DFT results

r2SCAN+rVV10 run on F1 Ir1 S1 in R3̄, No. 148 finished: D_calc = 8.99 g/cm³, energy above the convex hull of competing phases = 36 meV per atom, crystal binding energy relative to isolated atoms = 4.82 eV/atom
r2SCAN+rVV10 run on Al1 Bi1 Mn1 Sc2 in Cmcm, No. 63 finished: D_calc = 6.13 g/cm³, energy above the convex hull of competing phases = 63 meV per atom, crystal binding energy relative to isolated atoms = 4.16 eV/atom, density of states at the Fermi level = 0.45 per eV per atom
r2SCAN+rVV10 run on Ag2 Cu1 O4 P1 in C2/c, No. 15 finished: D_calc = 6.04 g/cm³, energy above the convex hull of competing phases = 43 meV per atom, crystal binding energy relative to isolated atoms = 4.48 eV/atom, density of states at the Fermi level = 0.15 per eV per atom
r2SCAN+U run on Ca1 Cu3 O12 Sn1 Tc3 in Pmmn, No. 59 finished: D_calc = 6.47 g/cm³, energy above the convex hull of competing phases = 13 meV per atom
r2SCAN+U run on Fe7 O12 Ru1 in P1, No. 1 finished: D_calc = 5.55 g/cm³, energy above the convex hull of competing phases = 35 meV per atom
r²SCAN run on H1 N4 Si1 Y3 in P6₃mc, No. 186 finished: D_calc = 4.87 g/cm³, crystal binding energy relative to isolated atoms = 5.86 eV/atom
r²SCAN run on Be1 O3 Zn2 in Cc, No. 9 finished: D_calc = 5.27 g/cm³
HSE06+D3 run on Co1 Ga2 Te6 V1 in P3m1, No. 156 finished: D_calc = 6.24 g/cm³
r2SCAN+rVV10 run on Co2 H1 Mn1 O6 in Cm, No. 8 finished: D_calc = 5.44 g/cm³, energy above the convex hull of competing phases = 22 meV per atom, crystal binding energy relative to isolated atoms = 4.76 eV/atom
r2SCAN+rVV10 run on HgGe2Bi2 in P1 finished: D_calc = 8.64 g/cm³, energy above the convex hull of competing phases = 38 meV per atom, crystal binding energy relative to isolated atoms = 2.75 eV/atom, density of states at the Fermi level = 0.06 per eV per atom
r²SCAN run on CuGa2 in Fm-3m finished: D_calc = 7.09 g/cm³, crystal binding energy relative to isolated atoms = 3.29 eV/atom, density of states at the Fermi level = 0.29 per eV per atom
r2SCAN+rVV10 run on Br8 Ge1 Sb1 in P4₂/nnm, No. 134 finished: D_calc = 3.78 g/cm³, energy above the convex hull of competing phases = 91 meV per atom, crystal binding energy relative to isolated atoms = 2.38 eV/atom, density of states at the Fermi level = 0.03 per eV per atom
r²SCAN run on Be1 N2 Th1 in I4̄2d, No. 122 finished: D_calc = 9.30 g/cm³, energy above the convex hull of competing phases = 454 meV per atom, crystal binding energy relative to isolated atoms = 5.96 eV/atom [experiment: Be1 N2 Th1 (hexagonal): density = 9.464 g/cm³ (X-ray density)]
r2SCAN+rVV10 run on H6 Li2 O6 Pd1 in P3̄, No. 147 finished: D_calc = 3.43 g/cm³, energy above the convex hull of competing phases = -1 meV per atom, crystal binding energy relative to isolated atoms = 3.82 eV/atom
r2SCAN+U+rVV10 run on Hg2MnF6 in P2/c finished: D_calc = 7.87 g/cm³, energy above the convex hull of competing phases = 25 meV per atom
r²SCAN run on MgB₂O₄ (magnesium metaborate) in C2/c, No. 15 finished: D_calc = 2.87 g/cm³, energy above the convex hull of competing phases = 18 meV per atom, crystal binding energy relative to isolated atoms = 6.38 eV/atom
r²SCAN run on O3 Re1 Sr1 in Cmc2₁, No. 36 finished: D_calc = 8.16 g/cm³, crystal binding energy relative to isolated atoms = 5.75 eV/atom
r²SCAN run on Ga2 O5 Zn2 in R3m, No. 160 finished: D_calc = 5.91 g/cm³, energy above the convex hull of competing phases = 89 meV per atom, crystal binding energy relative to isolated atoms = 4.34 eV/atom
r2SCAN+rVV10 run on CuPdTe3 in P21/m finished: D_calc = 7.62 g/cm³, energy above the convex hull of competing phases = 11 meV per atom, crystal binding energy relative to isolated atoms = 3.44 eV/atom, density of states at the Fermi level = 0.46 per eV per atom
r²SCAN run on O4 Ru1 Zr1 in I4₁/amd, No. 141 finished: D_calc = 6.98 g/cm³, energy above the convex hull of competing phases = 212 meV per atom, crystal binding energy relative to isolated atoms = 6.15 eV/atom
r²SCAN run on Ga1 Ge2 Ir3 Mn1 Ta2 in P3m1, No. 156 finished: D_calc = 12.68 g/cm³, energy above the convex hull of competing phases = 94 meV per atom, crystal binding energy relative to isolated atoms = 6.21 eV/atom, density of states at the Fermi level = 0.41 per eV per atom
r²SCAN run on CaTiVCoCu in Cmcm finished: D_calc = 4.95 g/cm³, energy above the convex hull of competing phases = 196 meV per atom, crystal binding energy relative to isolated atoms = 4.02 eV/atom, density of states at the Fermi level = 0.59 per eV per atom
r²SCAN run on Ga2 Hf2 N1 in Pmmn, No. 59 finished: D_calc = 11.02 g/cm³, energy above the convex hull of competing phases = 222 meV per atom, crystal binding energy relative to isolated atoms = 5.48 eV/atom, density of states at the Fermi level = 0.36 per eV per atom
PBEsol run on Fe1 Mo1 Si1 in Pnma, No. 62 finished: D_calc = 8.07 g/cm³, energy above the convex hull of competing phases = 29 meV per atom, density of states at the Fermi level = 0.59 per eV per atom
PBEsol run on Fe7 Nb4 Sn1 in P3̄m1, No. 164 finished: D_calc = 9.12 g/cm³, energy above the convex hull of competing phases = 55 meV per atom, density of states at the Fermi level = 0.86 per eV per atom
r²SCAN run on F1 Na1 O5 Ta3 in Immm, No. 71 finished: D_calc = 9.33 g/cm³, energy above the convex hull of competing phases = 66 meV per atom, crystal binding energy relative to isolated atoms = 6.75 eV/atom, density of states at the Fermi level = 0.21 per eV per atom
r²SCAN run on Al3 N4 Y1 in P6₃mc, No. 186 finished: D_calc = 3.86 g/cm³, energy above the convex hull of competing phases = 178 meV per atom, crystal binding energy relative to isolated atoms = 5.79 eV/atom
r²SCAN run on Gd2 O5 Zn2 in Pm, No. 6 finished: D_calc = 7.22 g/cm³, energy above the convex hull of competing phases = 57 meV per atom, crystal binding energy relative to isolated atoms = 5.54 eV/atom
r2SCAN+rVV10 run on RuNF2 in P2/m finished: D_calc = 5.30 g/cm³, energy above the convex hull of competing phases = 1 meV per atom, crystal binding energy relative to isolated atoms = 4.57 eV/atom, density of states at the Fermi level = 0.31 per eV per atom
r2SCAN+rVV10 run on Al2 As4 W1 in P2₁, No. 4 finished: D_calc = 6.34 g/cm³, energy above the convex hull of competing phases = 105 meV per atom, crystal binding energy relative to isolated atoms = 4.30 eV/atom, density of states at the Fermi level = 0.07 per eV per atom
r²SCAN run on Mn1 Os1 in Pm3̄m, No. 221 finished: D_calc = 15.13 g/cm³, crystal binding energy relative to isolated atoms = 5.73 eV/atom, density of states at the Fermi level = 0.436 per eV per atom
r2SCAN+U+rVV10 run on Bi2 Co1 Cu1 O6 in P1, No. 1 finished: D_calc = 9.00 g/cm³